Simulation summary

| Compound | Symmetry | Case | Functional | Remark | Highest Γ-point phonon frequency [cm⁻¹] |
|---|---|---|---|---|---|
| Rb$_2$CsKAg$_4$S$_4$ | C2/m | -1% isotropic strain within the (100) plane | CHGNet 0.3.0 (machine-learned potential) | without LO-TO splitting | 207 |
| Y$_2$PtAg | Fm-3m | - | WC | without LO-TO splitting | 169 |